{"formula": "orthorhombic Al4Ga3AgCa2", "sg": "C222", "case": "Ge replacing Ga (Ge_{Ga}) (4-fold site), 1 in 9", "xc": "PET-OMAD-S (machine-learned potential)", "substitution energy [eV]": 0.2}
{"formula": "triclinic Cu5Si2S7", "sg": "P1", "case": "As replacing Si (As_{Si}), 1 in 4", "xc": "HSE06", "substitution energy [eV]": 1.8}